Simulation summary

DFT (r2SCAN) gives Sb(Te) (next to 3 Hg and 1 Zn) in trigonal Cd2HgTe4Zn (P3m1, trigonal) (1 in 16) a substitution energy of 1.07 eV.
PET-OMAD-S (machine-learned potential) gives Zn(Ga) (site 2 of 4) in monoclinic Ga6NP5 (Cm, monoclinic) (1 in 18) a substitution energy of 0.30 eV.
DFT (r2SCAN) gives Ga substituting for Al (next to 6 Al and 6 V) in TiV3Al2C2 (P3m1) (1 in 8) a substitution energy of 0.02 eV.
DFT (LDA) predicts that Se(N) (next to 4 Hf and 2 Zr) in triclinic C2Hf3N2Zr3 (P1, triclinic) (1 in 6) (remark: doubtful) has a substitution energy of 3.59 eV.
r²SCAN+rVV10 predicts that P substituting for Te (site 1 of 2) in a sheet of GeSb2Se2Te2 (1 in 8) has a substitution energy of 0.75 eV.
DFT-PBE predicts that Al(Ga) in spinel cadmium gallate (1 in 8) has a substitution energy of -2.78 eV.
DFT-PBEsol gives O substituting for C in Si2CGe (Pmm2) (1 in 8) a substitution energy of -3.48 eV.
MACE-MPA-0+D3(BJ) (machine-learned potential) predicts that P substituting for Se in CdIn2Se4 (P-42m) (1 in 16) has a substitution energy of 1.74 eV.